{"compound": "SrCuAs", "space_group": "P6_3/mmc", "system": "Zn dopant on a Cu site, 1 in every 8 substituted", "method": "r2SCAN+rVV10", "theoretical gap between filled and empty levels [eV]": 0.000}
{"compound": "NbCoGe(100) surface", "space_group": "Pnma", "system": "film 9.4 angstroms in thickness", "method": "HSE03", "theoretical band gap [eV]": 0.00}
{"compound": "Ge2SnF8", "system": "neutral F vacancy (site 1 of 3) in a sheet, 33 atoms per supercell, pure elements as reference", "method": "vdW-DF2", "remark": "doubtful: it includes the strain energy of another functional's geometry", "formation energy [eV]": 3.79}
{"compound": "La3Ir2PtSn3(10-10) surface", "space_group": "P-62m", "system": "film 6.5 angstroms in thickness", "method": "GGA-PBEsol", "density of states within about 0.2 eV of the Fermi level [states/eV per atom]": 0.662}
{"compound": "YScMn2CSi2", "space_group": "Cm", "method": "GGA-PBEsol", "volume [Å³ per atom]": 14.4}
{"compound": "MgScZr(001) surface", "space_group": "P4/nmm", "system": "film 13.4 angstroms in thickness", "method": "TASK", "work function [eV]": 2.59}
{"compound": "Cs2ThI6(111) surface", "space_group": "Fm-3m", "system": "film 6.9 angstroms in thickness", "method": "HSE", "surface energy [J/m²]": 0.03}
{"compound": "Zr2Ag4Zn3(001) surface", "space_group": "Fmmm", "system": "film 13.4 angstroms in thickness", "method": "SevenNet-l3i5 (machine-learned potential)", "surface energy [J/m²]": 0.83}
{"compound": "MgY4In3", "system": "slab model of the (100) surface, ~10 Å slab cut parallel to {110} of the cubic parent structure, with Pb occupying the outermost In sites", "method": "r²SCAN", "density of states within about 0.2 eV of the Fermi level [states/eV per atom]": 0.732}
{"compound": "In5NP3As(010) surface", "space_group": "Cm", "system": "film 8.1 angstroms in thickness", "method": "MS1", "electron affinity [eV]": 4.09}
{"compound": "Hf5Mn4Ru(110) surface", "space_group": "P4/mmm", "system": "film 4.4 angstroms in thickness", "method": "HSE", "theoretical band gap [eV]": 0.00}
{"compound": "Ba2Ti6O13", "space_group": "C2/m", "system": "La substituting for Ti (site 3 of 3), 1 in 12", "method": "HSE", "density of states within about 0.4 eV of the Fermi level [states/eV per atom]": 0.074}